First-principles data

- HfZrO4 (space group Pc), Ga on Hf's site next to Si on Hf's site, polar orthorhombic phase, Hf and Zr in alternate (001) planes, charge -1, C1 symmetry, local vibrational mode: the 3rd highest of 3: RPBE at r2SCAN's lattice (remark: its lab check passed, but had no case like this) harmonic vibrational frequency 804 1/cm
- antiferroelectric orthorhombic (Pbca) HfO₂ doped with carbon at 3.12% of the anion sites and compensated by vacancies at 3.12% of the oxygen sites, relaxed lattice, Hf₃₂C₂O₆₀ simulation cell: r2SCAN+rVV10 (remark: not checked against measurements) calculated energy gap (counting any defect levels) 2.66 eV